Computed values

Within rev-vdW-DF2, CH$_3$C(O)NC* dissociation to CH$_2$C(O)NC* + H* at the (10$\bar{1}$5) surface of ruthenium (remark: this method missed its lab check) is found to have an E$_{TS}$ − E$_{IS}$, with the adsorbed reactant as initial state of 0.44 eV.

Si$_2$H$_6$* → SiH$_3$SiH$_2$* + H* on Si-terminated HfSi(210) (b < c < a) was studied in RPBE//rev-vdW-DF2, where its E$_{TS}$ − E$_{IS}$, with the adsorbed reactant as initial state equals 0.23 eV and its transition-state energy referenced to the vapor-phase reactant equals -0.44 eV.

Within rev-vdW-DF2, CH$_2$C(C)O* dissociation to CHC(C)O* + H* at the (111) surface of molybdenum (remark: this method missed its lab check) is found to have an E$_{TS}$ − E$_{IS}$, with the adsorbed reactant as initial state of 0.91 eV.

SiHCl* → SiH* + Cl* on the Mo/Si-terminated (110) surface of tetragonal MoSi$_2$ was studied in r2SCAN+rVV10//rev-vdW-DF2 (remark: the same calculation in rev-vdW-DF2 missed its lab check), where its E$_{TS}$ − E$_{IS}$, with the adsorbed reactant as initial state equals 0.14 eV.

the reaction Al(CH3CH(CH3)O)Cl* → Al(CH3CH(CH3)O)* + Cl* on Al-terminated Al3Ti(110) was studied in RPBE//rev-vdW-DF2, where its E$_{TS}$ − E$_{IS}$, with the adsorbed reactant as initial state equals 0.95 eV.

Within optB88-vdW//rev-vdW-DF2, SiF$_3$CH$_3$* → CH$_3$* + SiF$_3$* on TiSi$_2$(021) (C49, Si-term., a < c < b) (remark: the same calculation in rev-vdW-DF2 missed its lab check) is found to have an E$_{TS}$ − E$_{IS}$, with the adsorbed reactant as initial state of 1.90 eV and a transition-state energy referenced to the vapor-phase reactant of 1.53 eV.

Within r2SCAN+rVV10//rev-vdW-DF2, the reaction OSiO* → SiO* + O* on Ru/Si-terminated CsCl-type RuSi(110) (remark: the same calculation in rev-vdW-DF2 missed its lab check; the surface itself rearranges; a pose that displaces a surface atom is lower) is found to have an E$_{TS}$ − E$_{IS}$, with the adsorbed reactant as initial state of 1.17 eV.

the reaction Mo((CH3)3CNH)((CH3)3CN)(NH)* → Mo((CH3)3CN)2(NH)* + H* on Mo/N-terminated β-Mo2N(001) was studied in RPBE//rev-vdW-DF2, where its E$_{TS}$ − E$_{IS}$, with the adsorbed reactant as initial state equals 1.14 eV.

the reaction Ir(acac)(CO)2* → Ir(acac)(CO)* + CO* on Ir(211) (acac: acetylacetonate) was studied in r2SCAN+rVV10//rev-vdW-DF2 (remark: the same calculation in rev-vdW-DF2 missed its lab check), where its E$_{TS}$ − E$_{IS}$, with the adsorbed reactant as initial state equals 0.00 eV and its transition-state energy referenced to the vapor-phase reactant equals -5.09 eV.

Within r2SCAN+rVV10//rev-vdW-DF2, the reaction HfCp(NH)* → HfCpN* + H* on Hf/N-terminated HfN(100) (remark: the same calculation in rev-vdW-DF2 missed its lab check; the program warned about an electronic state; the barrier may be too low, as DFT didn't follow the whole path) is found to have an E$_{TS}$ − E$_{IS}$, with the adsorbed reactant as initial state of 1.03 eV.

Within r2SCAN+rVV10//rev-vdW-DF2, the Ni(PF$_3$)$_3$* fragmentation step giving Ni(PF$_3$)$_2$* + PF$_3$* on a NiAl(110) slab with an Al/Ni mixed termination (remark: the same calculation in rev-vdW-DF2 missed its lab check; an earlier saddle may be higher) is found to have an E$_{TS}$ − E$_{IS}$, with the adsorbed reactant as initial state of 0.21 eV.

the reaction Cu(iPr-amd)* → Cu* + iPr-amd* on Al-terminated θ-CuAl2(001) (iPr-amd: N,N'-diisopropylacetamidinate) was studied in optB88-vdW//rev-vdW-DF2 (remark: the same calculation in rev-vdW-DF2 missed its lab check; the saddle has no imaginary mode on a rigid slab), where its E$_{TS}$ − E$_{IS}$, with the adsorbed reactant as initial state equals 0.57 eV and its transition-state energy referenced to the vapor-phase reactant equals -3.86 eV.

CH$_2$CH* dissociation to CH$_2$C* + H* on the IrAl(110) surface exposing both Al and Ir was studied in r2SCAN+rVV10//rev-vdW-DF2 (remark: the same calculation in rev-vdW-DF2 missed its lab check), where its E$_{TS}$ − E$_{IS}$, with the adsorbed reactant as initial state equals 0.55 eV.

C6* chain scission to 2 CCC* on Rh(211) (chain-C6: a chain of bare carbon atoms) was studied in optB88-vdW//rev-vdW-DF2 (remark: the same calculation in rev-vdW-DF2 missed its lab check), where its E$_{TS}$ − E$_{IS}$, with the adsorbed reactant as initial state equals 1.37 eV.

cleavage of adsorbed cyclo[CH(SiCl)CHCHCHCH] into adsorbed cyclopentadienyl and adsorbed SiCl on the Si-terminated Mo$_3$Si(110) surface was studied in optB88-vdW//rev-vdW-DF2 (remark: the same calculation in rev-vdW-DF2 missed its lab check; the barrier may be far too high, as the path may not begin at the reactant's lowest pose), where its E$_{TS}$ − E$_{IS}$, with the adsorbed reactant as initial state equals 0.62 eV.

Within rev-vdW-DF2, the reaction CH2OH* → HCHO* + H* on Sc/Si-terminated ScSi(010) (axes c < a < b) (remark: this method missed its lab check) is found to have an E$_{TS}$ − E$_{IS}$, with the adsorbed reactant as initial state of 0.66 eV.